{"compound": "Ca2TeSe", "space_group": "P4/mmm", "method": "HSE06 hybrid DFT", "theoretical band gap Eg [eV]": 2.53}
{"compound": "Ba₃IrN₃", "space_group": "P6₃/m", "method": "HSE06 hybrid DFT", "theoretical band gap Eg [eV]": 0.00}
{"compound": "Ca₄YSe₅", "space_group": "I4/m", "method": "r2SCAN+rVV10", "theoretical band gap Eg [eV]": 0.00}
{"compound": "Cr5Si", "space_group": "Cmmm", "method": "HSE06 hybrid DFT", "theoretical band gap Eg [eV]": 0.00}
{"compound": "LiOsF₆", "space_group": "R3̄", "method": "HSE06 hybrid DFT", "theoretical band gap Eg [eV]": 3.60}
{"compound": "alluaudite-type NaCu₄(AsO₄)₃", "method": "HSE06 hybrid DFT", "theoretical band gap Eg [eV]": 3.85}
{"compound": "Rb₄ZnSb₂", "space_group": "R3̄m", "method": "HSE06 hybrid DFT", "theoretical band gap Eg [eV]": 1.44}
{"compound": "Ag₆SiF₁₂", "space_group": "R3̄", "method": "HSE06 hybrid DFT", "theoretical band gap Eg [eV]": 0.00}